Within HSE06 hybrid DFT, Nb₂Ti₂EuNa₃O₁₂ (P1, triclinic) is found to have a calculated least direct gap of 3.04 eV. M'-LuTaO4 (P2/c) was studied in HSE06 hybrid DFT, where its calculated least direct gap equals 6.12 eV, its calculated band gap with spin-orbit coupling equals 5.75 eV and its calculated least direct gap with spin-orbit coupling equals 6.06 eV.